First-principles data

BCl* + H* -> HCl* + B* step on the Mo(321) slab; RPBE//rev-vdW-DF2 (remark: only an estimate, as no saddle converged); reaction barrier referenced to the separately adsorbed reactants: 2.99 eV
the reaction IrCl(CO)3* + Al* → Ir(CO)3* + AlCl* on Ir(111); r2SCAN+rVV10//rev-vdW-DF2 (remark: the same calculation in rev-vdW-DF2 missed its lab check); reaction barrier referenced to the separately adsorbed reactants: 0.22 eV
conversion of acac* and O* into CH3C(O)CHC(CH2)O* and OH* over Ru(0001), acac: acetylacetonate; r2SCAN+rVV10//rev-vdW-DF2 (remark: the same calculation in rev-vdW-DF2 missed its lab check); reaction barrier referenced to the separately adsorbed reactants: 1.30 eV